Computed values

At the HSE06@PBE level, Li2TaNbO6 (R3) (+1% biaxial strain in the (11-20) plane) shows a calculated Eg^dir of 5.407 eV.

At the PBE+U level, K4MnZn3F12 (R-3m) shows a largest atomic spin magnetic moment of 4.670 μB.

According to GGA-PBE, Mg8S4Se3Te (P3m1) has an atomic volume of 26 Å^3/atom.

At the SevenNet-l3i5 (machine-learned potential) level, pyrochlore Y2Mn2O7 shows a polycrystalline longitudinal sound velocity of 7.621 km/s, a speed of sound (shear waves, polycrystal) of 4.167 km/s and a θD from elastic constants of 611.9 K.

According to PET-MAD-S 1.6 (machine-learned potential), Al2GaP2As (Imm2) has a formation energy of -0.6 eV atom⁻¹.

At the GGA-PBEsol level, a two-dimensional structure of TaS2 shows a mean nearest-neighbour distance of 2.461 Å, a distance between the outermost atomic planes of 3.071 Å, a cell length a of 3.330 Å and an average of the 6 shortest interatomic distances from the Ta site of 2.461 Å.

At the EAM (force field) level, CoCuAg2 (P4/mmm) shows a lowest optical-branch frequency at the BZ center (negative for an imaginary mode) of 92.30 cm-1.

According to PET-OMat-S+D3(BJ) (machine-learned potential), Ti2N2ClBr (Pmm2) has a formation energy of -1.6 eV atom⁻¹.

According to vdW-DF-C09, Si2GeO6 (C2) (+2.4% isotropic strain within the (001) plane) has an atomic volume of 13 Å^3/atom.

According to GGA-PBEsol, WMo (R3) has an atomic volume of 16 Å^3/atom.

According to GGA-PBEsol, ZnInGe (F-43m) (lattice parameters set to LiInGe values) has a DOS within ~0.2 eV of EF of 0.489 states/eV per atom, an average vF of 9.618 10⁵ m/s, a ħω_p (directional average) of 8.077 eV and a direction-averaged ρλ of 8.358 10⁻¹⁶ Ω m².

According to PET-OMat-S (machine-learned potential), RhPt2Ni (P3m1) (remark: without LO-TO splitting) has a top zone-centre optical mode of 249 cm-1.